{"formula": "KAs4O6I", "sg": "#191", "xc": "r2SCAN with spin-orbit coupling", "r²SCAN band gap including spin–orbit coupling [eV]": 2.95}